compound; system; functional; remark; ΔE_conv [eV]
clean (100) surface of NiO; reaction Ni* + BBr3(g) → [1 B in Ni's place, with 1 Br adsorbed]* + NiBr2(g) at a top Ni atom (originally bonded to 5 O), 1.38 nm² slab cell; HSE06-D3(BJ)//r²SCAN+rVV10; not checked against measurements; -0.60
α-Al2O3 (0001), clean surface; reaction Al* + TiF4(g) → [1 Ti in Al's place, with 1 F adsorbed]* + AlF3(g) at a top Al atom (originally bonded to 3 O), 1.37 nm² slab cell; RPBE//r²SCAN+rVV10; not checked against measurements; -0.52
pristine monoclinic HfO2(-111); reaction Hf* + 2 BBr3(g) → [2 B in Hf's place, with 2 Br adsorbed]* + HfBr4(g) at a top Hf atom (originally bonded to 6 O), 1.31 nm² slab cell; r²SCAN+rVV10; not checked against measurements; -5.48
bare bixbyite-type Y2O3(111); reaction Y* + BCl3(g) → [1 B in Y's place]* + YCl3(g) at a top Y atom (originally bonded to 5 O), 1.94 nm² slab cell; HSE06-D3(BJ)//r²SCAN+rVV10; not checked against measurements; 0.94
(110) face of rutile SnO2 without adsorbates; reaction Sn* + TiCl4(g) → [1 Ti in Sn's place]* + SnCl4(g) at a top Sn atom (originally bonded to 5 O), 1.29 nm² slab cell; ωB97M-V//r²SCAN+rVV10; "not checked against measurements; sensitive to the slab's thickness"; -0.80
bare (010) face of beta-phase Ga2O3; reaction Ga* + TaF5(g) → [1 Ta in Ga's place, with 2 F adsorbed]* + GaF3(g) at a top Ga atom (originally bonded to 3 O), 1.37 nm² slab cell; HSE06-D3(BJ)//r²SCAN+rVV10; "not checked against measurements; the surface is metastable, as it has a lower form"; -1.88
(110) face of rutile TiO2 without adsorbates; reaction Ti* + NbF5(g) → [1 Nb in Ti's place, with 1 F adsorbed]* + TiF4(g) at a top Ti atom (originally bonded to 5 O), 1.15 nm² slab cell; RPBE//r²SCAN+rVV10; "not checked against measurements; sensitive to the slab's thickness"; -0.81
clean (10-10) facet of wurtzite-structure ZnO; reaction Zn* + WCl6(g) → [1 W in Zn's place, with 4 Cl adsorbed]* + ZnCl2(g) at a top Zn atom (originally bonded to 3 O), 1.34 nm² slab cell; rev-vdW-DF2//r²SCAN+rVV10; "not checked against measurements; a state may be metastable"; -5.30
bare hexagonal La2O3(0001); reaction La* + SiCl4(g) → [1 Si in La's place, with 1 Cl adsorbed]* + LaCl3(g) at a top La atom (originally bonded to 6 O), 1.20 nm² cell; ωB97M-V//r²SCAN+rVV10; not checked against measurements; -1.28
bare bixbyite In2O3(111); reaction In* + BCl3(g) → [1 B in In's place]* + InCl3(g) at a top In atom (originally bonded to 5 O), 1.78 nm² cell; rev-vdW-DF2//r²SCAN+rVV10; not checked against measurements; -0.07
clean (100) surface of MgO; reaction Mg* + BCl3(g) → [1 B in Mg's place, with 1 Cl adsorbed]* + MgCl2(g) at a top Mg atom (originally bonded to 5 O), 1.41 nm² slab cell; rev-vdW-DF2//r²SCAN+rVV10; not checked against measurements; 0.80
clean (100) surface of CaO; reaction Ca* + Al(CH3)3(g) → [1 Al in Ca's place, with 1 CH3 adsorbed]* + Ca(CH3)2(g) at a top Ca atom (originally bonded to 5 O), 1.37 nm² slab cell; ωB97M-V//r²SCAN+rVV10; not checked against measurements; 2.70